DFT (PBE) run on CrPSe3 (Fdd2, No. 43) finished: density = 4.54 g/cm³, energy above competing phases = 17 meV/atom, cohesive energy = 3.40 eV/atom
r2SCAN meta-GGA run on YScGe3 (C2221, No. 20) finished: density = 5.63 g/cm³, energy above competing phases = 42 meV/atom, cohesive energy = 4.69 eV/atom, states at Fermi level = 0.34 per eV per atom
r2SCAN meta-GGA run on Ba2CaUO6 (P21/c, No. 14) finished: density = 6.58 g/cm³, energy above competing phases = -52 meV/atom, cohesive energy = 6.26 eV/atom
r2SCAN meta-GGA run on Nb3AuH2 (Ama2, No. 40) finished: density = 10.35 g/cm³, cohesive energy = 4.76 eV/atom, states at Fermi level = 0.84 per eV per atom
r2SCAN meta-GGA run on KSrNbO4 (P-1, No. 2) finished: density = 3.84 g/cm³, energy above competing phases = 25 meV/atom, cohesive energy = 5.80 eV/atom
r2SCAN meta-GGA run on Na2Co3O6 (C2/m, No. 12) finished: density = 4.82 g/cm³, energy above competing phases = -1 meV/atom, cohesive energy = 4.55 eV/atom, states at Fermi level = 0.20 per eV per atom
r2SCAN meta-GGA run on CuPS (Pnma, No. 62) finished: density = 4.05 g/cm³, energy above competing phases = 3 meV/atom, cohesive energy = 3.71 eV/atom
r2SCAN meta-GGA run on Co5(PO4)3 (P1) finished: density = 3.53 g/cm³, cohesive energy = 5.11 eV/atom, states at Fermi level = 0.219 per eV per atom
r2SCAN meta-GGA run on MgPb5 (I4/m, No. 87) finished: density = 9.40 g/cm³, energy above competing phases = 161 meV/atom, cohesive energy = 2.52 eV/atom, states at Fermi level = 0.53 per eV per atom
r2SCAN+rVV10 run on Tl2PbZrS4 (C2/c) finished: density = 6.83 g/cm³, energy above competing phases = -10 meV/atom, cohesive energy = 4.32 eV/atom
r2SCAN meta-GGA run on LaIrTe (F-43m) finished: density = 9.84 g/cm³, energy above competing phases = 343 meV/atom, cohesive energy = 5.40 eV/atom
r2SCAN meta-GGA run on NiCo2FeSe4 (I-42m) finished: density = 5.54 g/cm³, energy above competing phases = 85 meV/atom, cohesive energy = 3.88 eV/atom, states at Fermi level = 0.38 per eV per atom
r2SCAN meta-GGA run on ScPt2Ge (Cmcm, No. 63) finished: density = 12.67 g/cm³, energy above competing phases = -10 meV/atom, cohesive energy = 5.86 eV/atom, states at Fermi level = 0.28 per eV per atom
r2SCAN meta-GGA run on ReOs4Al3 (Im-3m, No. 229) finished: density = 15.46 g/cm³, energy above competing phases = 88 meV/atom, cohesive energy = 6.66 eV/atom, states at Fermi level = 0.37 per eV per atom
r2SCAN+rVV10 run on RbAgMn3Se4 (Cmm2, No. 35) finished: density = 4.46 g/cm³, energy above competing phases = 38 meV/atom, cohesive energy = 3.69 eV/atom
r2SCAN+rVV10 run on BrF5 (Cmc21) finished: density = 3.39 g/cm³, energy above competing phases = 6 meV/atom, cohesive energy = 2.02 eV/atom [experiment: density = 3.09 g/cm³ (212 K)]